We ran r2SCAN on HSE06 geometries on the iron interstitial in zincblende GaAs (charge +2, spin 2, about C3v symmetry) and found that its net spin on all the As atoms is 0.65 electrons, its net spin on all the Fe atoms is 3.20 electrons and its net spin on all the Ga atoms is 0.15 electrons.